Calculated properties

| Crystal | Space group | Functional | Calculated minimum direct band gap [eV] |
|---|---|---|---|
| tetragonal BaCaHf2O6 | P4/mmm | DFT-r2SCAN | 4.292 |